Computed values

pyrite-type platinum pernitride by HISS (remark: doubtful) → conduction-band effective mass 0.74 m_e
C7H5Br2NO2 [P-1], uniaxially strained by +1% along [010] by rVV10 (remark: doubtful) → conduction-band effective mass 5.92 m_e
ordered Zr0.75Ti0.25O2 [P-43m], under biaxial strain of +1.2% in the (001) plane by DFT (PBEsol) (remark: doubtful: two programs disagree under PBEsol) → conduction-band effective mass 2.49 m_e
Hg2Cu4SiGeS8 [Amm2] by MS1 → conduction-band effective mass 0.12 m_e
C2H6Se6 [P2_1/c], uniaxially strained by -1.5% along [010] by HSE06+D3 → conduction-band effective mass 1.78 m_e
HfCu2Cs2Te4 [C222] by rSCAN → conduction-band effective mass 0.67 m_e
LiNbO3-type magnesium titanate, under uniaxial strain of +2.25% in the [1-100] direction, other dimensions fixed by MGGAC (remark: doubtful) → conduction-band effective mass 2.00 m_e
BaCaPH [P63mc] by HLE17 → conduction-band effective mass 1.56 m_e
Rb2PbSb2 [Ibam] by DFT (PBEsol) (remark: doubtful: the gap is so narrow that the bands may be inverted) → conduction-band effective mass 1.06 m_e
Al7InAs7P [Cm], under biaxial strain of -3% in the (100) plane by DFT (PBEsol) (remark: doubtful) → conduction-band effective mass 0.31 m_e
YNbSe4 [I41/a], at 2 GPa by DFT (PBEsol) (remark: doubtful: the gap is so narrow that the bands may be inverted) → conduction-band effective mass 1.13 m_e
GaYI2Cl2 [P-1], under biaxial strain of -1% in the (001) plane by r2SCAN+rVV10 (remark: doubtful) → conduction-band effective mass 1.41 m_e
Al4GaAsSb4 [Imm2], at a pressure of 4 GPa by DFT (PBEsol) → conduction-band effective mass 0.13 m_e
Mg6GeO8 [Fm-3m], under biaxial strain of +1.6% in the (001) plane by mTASK → conduction-band effective mass 0.43 m_e
BaRb2SiSe4 [I-42m] by SG4 → conduction-band effective mass 0.30 m_e
MnMg2Se3 [Imm2], at a pressure of 2 GPa by DFT (PBEsol) → conduction-band effective mass 1.74 m_e